First-principles data

ωB97M-V without VV10//ωB97X-D3(BJ) predicts that gaseous VBr4 (name: vanadium tetrabromide) has a magnitude of the dipole moment of 0.00 D.